Nb₆MnIn (space group Pm3̄, no. 200); r²SCAN; atomic volume: 17.4 Å^3/atom
Ti₅Pd (space group P4/mmm, no. 123), +0.8% uniaxial strain along [001]; GGA-PBEsol; atomic volume: 16.1 Å^3/atom
CrAl₃ (space group I4/mmm, no. 139), -2% uniaxial strain along [001]; HSE06 (remark: not the ground state); electronic density of states near the Fermi level (within about 0.2 eV): 0.238 states/eV per atom; spin polarization near the Fermi level: -31.73 %; largest single-site spin moment (m_max): 3.124 μB
B₃N₂P (space group Fmm2, no. 42); HSE06+D3(BJ); calculated minimum direct band gap: 1.508 eV; median photon energy of the optical transitions: 6.215 eV
CsAgGeF₆ (space group P312, no. 149); PET-MAD-S 1.6 (machine-learned potential); Voigt–Reuss–Hill shear modulus: 5.31 GPa; E_VRH: 14.94 GPa; C11: 45.30 GPa; C12: 39.91 GPa; C13: 16.94 GPa; C33: 26.10 GPa
Cs₂ScBr₅ (space group P4/mmm, no. 123); BLYP; calculated bandgap: 2.77 eV
Ga₇NP₃As₃ (space group R3m, no. 160); SevenNet-0 (machine-learned potential); ΔH_f: -0.28 eV atom⁻¹
Fe₂Ni₉Pb (space group P4/mmm, no. 123); BEEF-vdW; atomic volume: 12.3 Å^3/atom